[r2SCAN+rVV10] V-Co compound VCo (Pm-3m), (110) slab: surface energy per unit area = 3.12 J/m^2
[r2SCAN] gallium vanadate (01-12) (P3121): surface energy per unit area = 0.70 J/m^2
[r2SCAN] CrCoSi (chromium cobalt silicide) (Pnma), (101) slab: surface energy per unit area = 2.32 J/m^2
[r2SCAN] MnSr2BaPHF4 (0001) (R3m): surface energy per unit area = 0.41 J/m^2
[r2SCAN] Nb-W-Mo compound Nb2W3Mo4 (P-3m1), (11-21) slab: surface energy per unit area = 3.43 J/m^2
[PBEsol] MgVMo3N6 (magnesium vanadium molybdenum nitride) (P-6c2), (10-12) slab: surface energy per unit area = 2.24 J/m^2
[r2SCAN] ScW2Re2C4 (P63mc), (10-10) surface: surface energy per unit area = 2.49 J/m^2
[r2SCAN+D4] TeS2 (P212121), (110) surface (remark: perhaps lowered by a distortion): surface energy per unit area = 0.18 J/m^2
[r2SCAN] Fe-Co-Rh compound Fe7CoRh6 (R-3), (14-50) slab: surface energy per unit area = 2.21 J/m^2
[r2SCAN] MgZnSe2 (magnesium zinc selenide) (Pna21), (120) slab: surface energy per unit area = 0.43 J/m^2
[r2SCAN+U] FeMoF6 (iron molybdenum fluoride) (P-3m1), (01-11) slab (remark: may be polar): surface energy per unit area = 0.71 J/m^2
[r2SCAN+rVV10] Cu2AgAsS4 (110) (I-4) (remark: may be polar): surface energy per unit area = 0.48 J/m^2